At the DD-PBE0 on HSE06 geometries level, V_O–La_Al in corundum (Al2O3) (-1 charge state, S = 1/2, symmetry close to C1) shows an integrated spin density summed over all Al sites of 0.41 electrons, an integrated spin density summed over all La sites of 0.34 electrons and an integrated spin density summed over all O sites of 0.25 electrons. According to r2SCAN on HSE06 geometries, N_O–Al_Ge in rutile GeO2 (P4_2/mnm) (+1 charge state, S = 1/2, symmetry close to C1) (remark: this charge is never the stable one) has an integrated spin density summed over all Al sites of 0.00 electrons, an integrated spin density summed over all Ge sites of 0.01 electrons, an integrated spin density summed over all N sites of 0.77 electrons and an integrated spin density summed over all O sites of 0.23 electrons.